{"compound": "Nb₃In₂S₆", "space_group": "P6̄2m", "method": "r2SCAN", "remark": "the magnetic order is undecided", "total magnetic moment per atom [μ_B/atom]": 0.1}